First-principles data

Formula & System & Method & Remark & Result \\
\hline
amorphous SiO2 surface with an OH density of 4.1 nm⁻² & (cyclopentadienyl)tris(dimethylamido)hafnium adsorbed on a full inhibitor layer of (dimethylamino)dimethyl(octyl)silane (bound by SiMe2(nOct)(NMe2) + H* → SiC10H23* + C2H7N; 2.8 per nm²), less one molecule per cell,, in-plane cell area 1.45 nm², pressure of the gas 10 Pa & transition-state theory on r²SCAN+rVV10 & not checked against measurements; a better pose may have been missed; one patch of a glass that a learned potential made; the reference layer relaxed to a lower form; the slab has a lower form; with estimated vibrations & log10 of the equilibrium fractional coverage by the intact molecule, ignoring reactions (250 °C) -8.0 \\
bare TiN(100) & MoCl5 adsorbed on a full inhibitor layer of diethyl sulfide (bound by Et2S → C2H5S* + C2H5*; 2.2 per nm²), 1.78 nm² cell, gas at 10 Pa & transition-state theory on optB88-vdW//r²SCAN+rVV10 & not checked against measurements; with estimated vibrations & log10 of the equilibrium fractional coverage by the intact molecule, ignoring reactions (400 °C) 0.0 \\
amorphous HfO2 with 6.7 OH per nm² & (cyclopentadienyl)indium adsorbed on a full inhibitor layer of (dimethylamino)trimethylsilane (bound by SiMe3(NMe2) + H* → SiC3H9* + C2H7N; 2.5 per nm²), 1.19 nm² cell, gas at 10 Pa & transition-state theory on optB88-vdW//r²SCAN+rVV10 & not checked against measurements; one patch of a glass that a learned potential made; with estimated vibrations & log10 of the equilibrium fractional coverage by the intact molecule, ignoring reactions (250 °C) -5.2 \\
Si(100)-(2×1) with one Si–OH and one Si–H per dimer and all Si–OH sites along the same edge of the row & MoCl5 adsorbed on a full inhibitor layer of (dimethylamino)trimethylsilane (bound by SiMe3(NMe2) + H* → SiC3H9* + C2H7N; 3.4 per nm²), in-plane cell area 1.18 nm², pressure of the gas 10 Pa & transition-state theory on r²SCAN+rVV10 & not checked against measurements; with estimated vibrations & log10 of the equilibrium fractional coverage by the intact molecule, ignoring reactions (400 °C) -8.6 \\
bare ruthenium(0001) & RuO4 adsorbed on a full inhibitor layer of butanoic acid (bound by nPrCOOH → C4H7O2* + ½ H2; 6.3 per nm²), less one molecule per cell,, in-plane cell area 1.57 nm², pressure of the gas 10 Pa & transition-state theory on optB88-vdW//r²SCAN+rVV10 & not checked against measurements; it binds more strongly between the inhibitors; the adsorbed precursor is ionized, so this holds only at about one per cell; with estimated vibrations & log10 of the equilibrium fractional coverage by the intact molecule, ignoring reactions (250 °C) -2.8 \\
amorphous Si3N4 with 4.3 NH2 and 4.3 NH per nm² & H2O adsorbed on a full inhibitor layer of butyltrihydroxysilane (bound by Si(nBu)(OH)3 + NH2* → SiC4H11O3* + NH3; 3.4 per nm²), 1.16 nm² cell, gas at 10 Pa & transition-state theory on rev-vdW-DF2//r²SCAN+rVV10 & r2SCAN+rVV10 missed its lab check on layers' densities and losses; one patch of a glass that a learned potential made; the slab has a lower form & log10 of the equilibrium fractional coverage by the intact molecule, ignoring reactions (250 °C) -7.9 \\
bare copper(111) & TiBr4 adsorbed on a full inhibitor layer of aniline (bound by aniline → C6H6N* + ½ H2; 5.4 per nm²), less one molecule per cell,, in-plane cell area 1.48 nm², pressure of the gas 10 Pa & transition-state theory on rev-vdW-DF2//r²SCAN+rVV10 & not checked against measurements; with estimated vibrations & log10 of the equilibrium fractional coverage by the intact molecule, ignoring reactions (400 °C) -10.8 \\
bare W(110) & Mo(C6H6)2 adsorbed on a full inhibitor layer of butanethiol (bound by BuSH → C4H9S* + ½ H2; 6.1 per nm²), less one molecule per cell,, 1.48 nm² cell, gas at 10 Pa & transition-state theory on rev-vdW-DF2//r²SCAN+rVV10 & not checked against measurements; a structure isn't fully relaxed; the reference layer relaxed to a lower form; with estimated vibrations & log10 of the equilibrium fractional coverage by the intact molecule, ignoring reactions (250 °C) -9.5 \\
bare molybdenum(110) & (1,3-cyclohexadiene)(p-cymene)ruthenium adsorbed, in-plane cell area 1.12 nm², pressure of the gas 10 Pa & transition-state theory on rev-vdW-DF2//r²SCAN+rVV10 & this method missed its lab check on desorption; crowded by its periodic images; the adsorbed molecule has a nearly broken bond & log10 of the equilibrium fractional coverage by the intact molecule, ignoring reactions (250 °C) 0.0 \\
wz-CoO(0001) with 5.7 bridging OH nm⁻², as a model of the native oxide on cobalt & HfCl4 adsorbed on a full inhibitor layer of butylphosphonic acid (bound by BuPO3H2 → PC4H10O3* + H*; 2.8 per nm²), less one molecule per cell,, in-plane cell area 1.40 nm², pressure of the gas 10 Pa & transition-state theory on optB88-vdW//r²SCAN+rVV10 & not checked against measurements; this method nearly closes the oxide's gap; with estimated vibrations & log10 of the equilibrium fractional coverage by the intact molecule, ignoring reactions (250 °C) 0.0 \\
bare Co(0001) & bis(cyclopentadienyl)cobalt adsorbed on a full inhibitor layer of acetic acid (bound by AcOH → C2H3O2* + ½ H2; 6.8 per nm²), less one molecule per cell,, 1.47 nm² cell, gas at 10 Pa & transition-state theory on optB88-vdW//r²SCAN+rVV10 & not checked against measurements; its electronic state is in doubt; the inhibitors move aside, over an unknown barrier; with estimated vibrations & log10 of the equilibrium fractional coverage by the intact molecule, ignoring reactions (250 °C) -4.6 \\
amorphous Ta2O5 with an OH density of 4.7 per nm², holding the product of O-H* + MoO2Br2 → O-MoO2Br* + HBr & H2 adsorbed, in-plane cell area 1.27 nm², pressure of the gas 10 Pa & transition-state theory on HSE06-D3(BJ)//r²SCAN+rVV10 & not checked against measurements; one patch of a glass that a learned potential made; the precursor's own reaction is doubtful; the reference surface relaxed to a lower form; the slab has a lower form & log10 of the equilibrium fractional coverage by the intact molecule, ignoring reactions (250 °C) -6.8 \\
hydroxylated rutile SnO2(110), with 4.7 terminal OH and 4.7 bridging OH per nm² & tricarbonyl(trimethylenemethane)ruthenium adsorbed, 1.29 nm² cell, gas at 10 Pa & transition-state theory on ωB97M-V//r²SCAN+rVV10 & not checked against measurements; sensitive to the slab's thickness & log10 of the equilibrium fractional coverage by the intact molecule, ignoring reactions (250 °C) -8.3 \\
disordered RuO2 layer on Ru(0001), with 3.8 OH per nm² (a model of ruthenium's native oxide) & MoCl5 adsorbed on a full inhibitor layer of butanethiol (bound by BuSH + OH* → C4H9S* + H2O; 3.8 per nm²), less one molecule per cell,, 1.57 nm² cell, gas at 10 Pa & transition-state theory on r²SCAN+rVV10 & not checked against measurements; it binds more strongly between the inhibitors; its electronic state is in doubt; one patch of a glass that a learned potential made; rates may be too high at low temperature; the adsorbed precursor is ionized, so this holds only at about one per cell; the reference layer relaxed to a lower form; with estimated vibrations & log10 of the equilibrium fractional coverage by the intact molecule, ignoring reactions (400 °C) -5.5 \\
amorphous Al2O3 with 7.2 F per nm² & (1-ethyl-1,4-cyclohexadiene)(ethylbenzene)ruthenium adsorbed, 1.11 nm² cell, gas at 10 Pa & transition-state theory on rev-vdW-DF2//r²SCAN+rVV10 & not checked against measurements; one patch of a glass that a learned potential made; the slab has a lower form & log10 of the equilibrium fractional coverage by the intact molecule, ignoring reactions (250 °C) -3.4 \\